Task: estimate the HSE06 hybrid DFT result for an Y dopant on a Zr site complexed with the O vacancy (Y$_\text{Zr}$–V$_\text{O}$) in HfZrO$_{4}$ (Pc) (1Hf+2Zr-coordinated O site (mean 2.11 Å), net spin polarization 0 μB in the +1 charge state and 1 μB in the 0 charge state) (remark: the host also self-traps holes; such energies were too low in their lab check).
Answer: vertical luminescence energy for valence-band hole capture, initial defect charge 0 2.73 eV and vertical optical transition energy for hole ionization at q = +1 5.07 eV

Q: What does HISS give for an Au dopant on a Ge site (Au$_\text{Ge}$) in tetragonal GeO$_{2}$ (spin-polarized, total moment 0 μB at charge state +1 and 1 μB at charge state 0, not the lowest-energy structure but a metastable one at charge state 0) (remark: such values missed their lab check)?
A: The photon energy of vertical emission on electron capture at charge +1, if radiative is 1.30 eV, the vertical photoionisation energy for electron release from charge state 0 is 3.82 eV, the vertical luminescence energy for valence-band hole capture, initial defect charge 0 is 1.22 eV and the vertical optical transition energy for hole ionization at q = +1 is 3.74 eV.

Q: What does r2SCAN meta-GGA give for the Ta interstitial (Ta$_\text{i}$) in wurtzite GaN (P6$_{3}$mc) (spin-polarized, total moment 1 μB at charge state +2 and 0 μB at charge state +1, not the lowest-energy structure but a metastable one at charge state +2) (remark: the same atoms are lower as another defect; such energies were too low in their lab check)?
A: The photon energy of vertical emission on electron capture at charge +2, if radiative is 0.20 eV, the vertical photoionisation energy for electron release from charge state +1 is 1.64 eV, the vertical luminescence energy for valence-band hole capture, initial defect charge +1 is 0.73 eV and the vertical optical transition energy for hole ionization at q = +2 is 2.16 eV.

Task: estimate the r2SCAN meta-GGA result for substitutional Sb complexed with substitutional Te (Sb$_\text{Si}$–Te$_\text{Si}$) in diamond cubic Si (Fd$\bar{3}$m) (overall spin moment 1 μB when the defect charge is +2, 0 μB when it is +1) (remark: it has rearranged away from the named sites; the pair isn't bound at some charges; such energies were too low in their lab check).
Answer: photon energy of vertical emission on electron capture at charge +2, if radiative 0.49 eV and vertical optical transition energy for hole ionization at q = +2 0.28 eV

Task: estimate the r2SCAN meta-GGA result for the Mo interstitial (Mo$_\text{i}$) in sapphire (Al$_{2}$O$_{3}$) (overall spin moment 3 μB when the defect charge is +3, 2 μB when it is +2) (remark: the same atoms are lower as another defect; such energies were too low in their lab check).
Answer: photon energy of vertical emission on electron capture at charge +3, if radiative 3.63 eV, vertical photoionisation energy for electron release from charge state +2 6.30 eV, vertical luminescence energy for valence-band hole capture, initial defect charge +2 0.85 eV and vertical optical transition energy for hole ionization at q = +3 3.52 eV

Q: What does HSE06 hybrid DFT give for a Zr dopant on a Ga site complexed with the Ga vacancy (Zr$_\text{Ga}$–V$_\text{Ga}$) in β-Ga$_{2}$O$_{3}$ (C2/m) (at Ga sites with 4 O neighbors (average 1.84 Å) and 4 O neighbors (average 1.84 Å), spin moment 1 μB in the -1 charge state and 0 μB in the -2 charge state, with the -1 charge state in a metastable structure) (remark: it has rearranged away from the named sites; one charge is never the lowest (negative U); such energies were too low in their lab check)?
A: The photon energy of vertical emission on electron capture at charge -1, if radiative is 1.37 eV and the vertical photoionisation energy for electron release from charge state -2 is 3.81 eV.

Task: estimate the HSE06 hybrid DFT result for Ti on Hf's site next to a vacancy of O in monoclinic HfO2 (P21/c) (on the O site with 4 Hf neighbours at a mean 2.20 Å, net spin 1 μB at charge -1 and 2 μB at charge -2) (remark: the host also self-traps holes; such energies were too low in their lab check).
Answer: vertical luminescence energy for valence-band hole capture, initial defect charge -2 4.37 eV

Q: What does HISS give for a Pt dopant on a Zr site (Pt$_\text{Zr}$) in monoclinic ZrO$_{2}$ (P2$_{1}$/c) (overall spin moment 0 μB when the defect charge is 0, 1 μB when it is -1) (remark: one charge is never the lowest (negative U); the host also self-traps holes; such values missed their lab check)?
A: The vertical luminescence energy for valence-band hole capture, initial defect charge -1 is 2.15 eV and the vertical optical transition energy for hole ionization at q = 0 is 5.42 eV.

Task: estimate the r2SCAN meta-GGA result for a Ge dopant on an Y site (Ge$_\text{Y}$) in bixbyite Y$_{2}$O$_{3}$ (6-fold O-coordinated Y site, mean distance 2.28 Å, total magnetic moment 0 μB for q = -1 and 1 μB for q = -2, metastable configuration for q = -1) (remark: the host also self-traps holes; such energies were too low in their lab check).
Answer: vertical luminescence energy for valence-band hole capture, initial defect charge -2 2.70 eV

Task: estimate the HSE06 hybrid DFT result for substitutional O complexed with a vacancy (O$_\text{C}$–V$_\text{C}$) in C (Fd$\bar{3}$m) (overall spin moment 0 μB when the defect charge is +2, 1 μB when it is +1) (remark: may be a broken-symmetry spin state; such energies were too low in their lab check).
Answer: photon energy of vertical emission on electron capture at charge +2, if radiative 4.86 eV, vertical photoionisation energy for electron release from charge state +1 5.10 eV, vertical luminescence energy for valence-band hole capture, initial defect charge +1 0.20 eV and vertical optical transition energy for hole ionization at q = +2 0.43 eV

Task: estimate the DD-r2SCAN result for a F dopant on a C site (F$_\text{C}$) in 3C-SiC (F$\bar{4}$3m) (overall spin moment 1 μB when the defect charge is +2, 0 μB when it is +1) (remark: such values missed their lab check).
Answer: photon energy of vertical emission on electron capture at charge +2, if radiative 0.72 eV, vertical photoionisation energy for electron release from charge state +1 2.29 eV, vertical luminescence energy for valence-band hole capture, initial defect charge +1 0.31 eV and vertical optical transition energy for hole ionization at q = +2 1.88 eV

Task: estimate the r2SCAN meta-GGA result for a Re dopant on a Cd site (Re$_\text{Cd}$) in zinc-blende CdTe (overall spin moment 1 μB when the defect charge is +2, 0 μB when it is +1) (remark: such energies were too low in their lab check).
Answer: photon energy of vertical emission on electron capture at charge +2, if radiative 0.84 eV, vertical photoionisation energy for electron release from charge state +1 1.13 eV and vertical optical transition energy for hole ionization at q = +2 0.33 eV